DD-PBE0 on HSE06 geometries predicts that the B vacancy in hexagonal boron nitride (measured host lattice constants, roughly C2v-symmetric defect with q = 0 and spin quantum number 1/2) (remark: may be spin-contaminated) has a total boron spin population of 0.02 electrons and a total nitrogen spin population of 0.98 electrons.